DFT results

Rb2MnF4 (I4/mmm) by DFT (PBEsol) → conduction-band effective mass 0.48 m_0
ordered Si0.5Ge0.5 (#166), -0.75% isotropic strain within the (0001) plane by DFT (PBEsol) (remark: doubtful: the gap is so narrow that the bands may be inverted) → conduction-band effective mass 0.26 m_0